According to PET-OMAD-S (machine-learned potential), NaAu₃Co₄O₈ (Imm2, #44) (remark: doubtful: the cell and its end members may not have kept one structure) has a ΔE_mix vs. P63/mmc AuCoO₂ and P63/mmc NaCoO₂ of 45.51 meV per atom.